Simulation summary

Q: What does PBEsol+D3(BJ) give for the (100) surface of BiSbSe3 [Pnma, orthorhombic] (film thickness 17.4 Å)?
A: The computed band gap is 0.89 eV.

Task: estimate the AM05 result for L12-ordered CoPd3.
Answer: computed band gap 0.00 eV

Q: What does DFT (r2SCAN) give for HfZr2CN2 [P-3m1]?
A: The computed band gap is 0.00 eV.

Task: estimate the HSEsol result for H4MnO2Br2 [C2/m, monoclinic] (remark: not the ground state).
Answer: computed band gap 4.35 eV